DFT results

We ran PET-OMat, harmonic, on a structure that the potential relaxed and DFT didn't on Li4Co5O10 (C2/m, monoclinic) and found that its MLIP-predicted lowest ω_opt(Γ) (< 0 if imaginary) is 110 cm⁻¹, its highest Γ-point phonon frequency without LO-TO splitting (machine-learning potential) is 705 cm⁻¹, its lowest phonon frequency at cell-doubling wavevectors from a machine-learning potential (negative if imaginary) is 49 cm⁻¹, its wavenumber of the largest imaginary mode from a machine-learned force field (written as negative, 0 if absent) is 0 cm⁻¹, its maximum phonon frequency (machine-learning potential) is 705 cm⁻¹ and its average phonon frequency from a machine-learning interatomic potential is 400 cm⁻¹.

We ran r2SCAN+U on MgV3O6 (P1, triclinic) and found that its calculated density is 4.53 g/cm³.

When Cs3VO(CO3)(O2)2 (Cm, monoclinic) is calculated with DFT-r2SCAN, the E_form is -1.81 eV per atom.

When B2 CsF is calculated with DFT-HSE06, the magnetic moment is 0.00 μB per atom.

We ran r2SCAN+rVV10 on Ta4C3O2 (R-3m) and found that its average volume per atom is 11.3 Å3/atom.

We ran DFT-r2SCAN on TcMn6Ir6 (Pmmm) and found that its max. atomic moment is 3.58 μB, its magnetic polarization J is 0.00 T, its spin polarization ratio at the Fermi energy (absolute value) is 0.0 % and its energy gain of the FM state over the most stable alternative spin configuration is -327 meV per magnetic atom.

We ran DFT-r2SCAN on CaTa2O6 (Cmc2_1, orthorhombic) and found that its calculated density is 7.28 g/cm³, its E_hull (compound itself excluded from the hull) is 38 meV atom⁻¹ and its atomisation energy per atom is 7.15 eV per atom.

When Y3VBe2B12 (Pbam, orthorhombic) is calculated with DFT-r2SCAN, the shear modulus G is 156 GPa and the modulus of elasticity is 368 GPa.

We ran DFT-PBE on Cu2Sc6S7 (R-3, rhombohedral) and found that its E_form is -1.49 eV per atom.

We ran DFT-r2SCAN on Y2NiOsO6 (P2_1/c, monoclinic) and found that its magnetic moment is 0.00 μB per atom.

We ran DFT-r2SCAN on BaY2H6 (I4/mmm, tetragonal) and found that its magnetic moment is 0.04 μB per atom.

We ran DFT-r2SCAN on SrMg2Hf3N6 (P-3m1, trigonal) and found that its calculated density is 8.58 g/cm³, its E_hull (compound itself excluded from the hull) is 34 meV atom⁻¹ and its atomisation energy per atom is 6.04 eV per atom.

When Cs2OsF6 (P-3m1) is calculated with DFT-r2SCAN, the theoretical minimum vertical gap between the valence and conduction bands is 0.76 eV.

We ran PBE+U on NaFeO2 (I-42d, tetragonal) and found that its theoretical band gap is 2.88 eV.

We ran DFT-r2SCAN on HgWO4 (C2/c, monoclinic) and found that its E_form is -1.71 eV per atom. Experimentally, it has a formation enthalpy of -937 kJ/mol (298 K).

When ZnScGaO4 (R3m, rhombohedral) is calculated with DFT-HSE06, the average volume per atom is 11.3 Å3/atom.